Calculated properties

Task: estimate the GGA-PBEsol result for RhZr (Pm-3m).
Answer: electronic density of states near the Fermi level (within about 0.2 eV) 0.928 states/eV per atom and ⟨vF⟩ 5.622 10⁵ m/s

Q: What does AM05 give for ordered In0.25Al0.75P (I4/mmm) (on the lattice of InAl3As4)?
A: The electronic density of states near the Fermi level (within about 0.2 eV) is 0.516 states/eV per atom.

Task: estimate the LAK result for α-tin (-0.5% biaxial strain in the (110) plane).
Answer: electronic density of states near the Fermi level (within about 0.2 eV) 0.034 states/eV per atom, strain-induced change in total energy 0.471 meV per atom and average in-plane stress (tensile positive) -0.404 GPa

Task: estimate the HISS result for chromium monogermanide (CrGe) (P213).
Answer: electronic density of states near the Fermi level (within about 0.2 eV) 0.388 states/eV per atom, spin polarisation near the Fermi level -5.17 % and largest atomic spin magnetic moment 3.899 Bohr magnetons

Q: What does GGA-PBEsol give for Ti2MoSi6 (C222) (on the lattice of W2MoSi6)?
A: The electronic density of states near the Fermi level (within about 0.2 eV) is 0.304 states/eV per atom.

Task: estimate the GGA-PBEsol result for Ta3Rh5 (Cmmm) (-1.6% biaxial strain in the (001) plane).
Answer: electronic density of states near the Fermi level (within about 0.2 eV) 0.832 states/eV per atom, strain-induced change in total energy 7.201 meV per atom and average in-plane stress (tensile positive) -4.955 GPa

Task: estimate the rev-vdW-DF2 result for MgNiTh2N4 (Pmm2).
Answer: electronic density of states near the Fermi level (within about 0.2 eV) 0.243 states/eV per atom

Q: What does r²SCAN give for Ir5Pt3 (P4/mmm) (at 7.5 GPa)?
A: The electronic density of states near the Fermi level (within about 0.2 eV) is 1.177 states/eV per atom.

Task: estimate the N12 result for ZrAu2Al (Fm-3m).
Answer: electronic density of states near the Fermi level (within about 0.2 eV) 0.342 states/eV per atom and ⟨vF⟩ 6.892 10⁵ m/s

Task: estimate the HSE06 result for Ni6GeAs (P4/mmm).
Answer: electronic density of states near the Fermi level (within about 0.2 eV) 0.321 states/eV per atom

Task: estimate the r2SCAN-L result for Mn2NiMoO6 (R3) (remark: doubtful).
Answer: electronic density of states near the Fermi level (within about 0.2 eV) 0.578 states/eV per atom, spin polarisation near the Fermi level 2.73 % and largest atomic spin magnetic moment 3.540 Bohr magnetons

Task: estimate the HSE06 result for V5Mo2 (R-3m) (remark: doubtful).
Answer: electronic density of states near the Fermi level (within about 0.2 eV) 0.874 states/eV per atom

Task: estimate the PBEsol+SOC result for Mg3Ga (I4/mmm).
Answer: electronic density of states near the Fermi level (within about 0.2 eV) 0.408 states/eV per atom

Task: estimate the GGA-PBEsol result for V2B3 (Cmcm) (+3% uniaxial strain along [100]).
Answer: electronic density of states near the Fermi level (within about 0.2 eV) 0.406 states/eV per atom, strain-induced change in total energy 10.16 meV per atom and σ_uniaxial (tensile > 0) 13.02 GPa

Task: estimate the HSE06 result for Mo2RuAg (P4mm).
Answer: electronic density of states near the Fermi level (within about 0.2 eV) 0.605 states/eV per atom and ⟨vF⟩ 3.590 10⁵ m/s

Q: What does GGA-PBEsol give for Mg5InAl (P4/mmm) (remark: doubtful: the k-mesh, or the interpolation on it, may be too coarse)?
A: The electronic density of states near the Fermi level (within about 0.2 eV) is 0.357 states/eV per atom.

Task: estimate the AM05 result for C15 NbCr2 (Fd-3m) (+0.8% uniaxial strain along [001]).
Answer: electronic density of states near the Fermi level (within about 0.2 eV) 1.164 states/eV per atom, strain-induced change in total energy 0.446 meV per atom and σ_uniaxial (tensile > 0) 1.383 GPa

Q: What does AM05 give for Ni2CuZn (C2/m)?
A: The electronic density of states near the Fermi level (within about 0.2 eV) is 0.725 states/eV per atom, the ⟨vF⟩ is 3.982 10⁵ m/s and the largest atomic spin magnetic moment is 0.000 Bohr magnetons.

Q: What does GGA-PBEsol give for TiBiS2 (P-6m2)?
A: The electronic density of states near the Fermi level (within about 0.2 eV) is 0.657 states/eV per atom, the ⟨vF⟩ is 4.369 10⁵ m/s, the spin polarisation near the Fermi level is -3.73 % and the largest atomic spin magnetic moment is 0.247 Bohr magnetons.

Q: What does GGA-PBEsol give for VFe3 (Pm-3m) (+1% uniaxial strain along [111], other dimensions held) (remark: doubtful)?
A: The electronic density of states near the Fermi level (within about 0.2 eV) is 0.956 states/eV per atom, the ⟨vF⟩ is 3.631 10⁵ m/s, the spin polarisation near the Fermi level is -35.51 %, the largest atomic spin magnetic moment is 1.120 Bohr magnetons, the strain-induced change in total energy is 1.542 meV per atom and the σ_uniaxial (tensile > 0) is 4.539 GPa.

Task: estimate the GGA-PBEsol result for LiCu3 (Pmm2).
Answer: electronic density of states near the Fermi level (within about 0.2 eV) 0.332 states/eV per atom, VRH shear modulus G 41.41 GPa, modulus of elasticity (Hill average) 110.5 GPa, Drude ħω_p (rms average over x, y and z) 7.438 eV, directionally averaged resistivity–mean free path product 8.018 10⁻¹⁶ Ω m² and isotropic Poisson ratio (VRH) 0.334

Task: estimate the HISS result for PtRh3 (P4/mmm).
Answer: electronic density of states near the Fermi level (within about 0.2 eV) 0.793 states/eV per atom and ⟨vF⟩ 6.148 10⁵ m/s

Q: What does OFR2 give for full-Heusler TiNi2Sn?
A: The electronic density of states near the Fermi level (within about 0.2 eV) is 0.640 states/eV per atom and the ⟨vF⟩ is 3.247 10⁵ m/s.

Q: What does r2SCAN+rVV10 give for BaSrPdGa (R3m) (at 6 GPa)?
A: The electronic density of states near the Fermi level (within about 0.2 eV) is 0.691 states/eV per atom and the ⟨vF⟩ is 3.529 10⁵ m/s.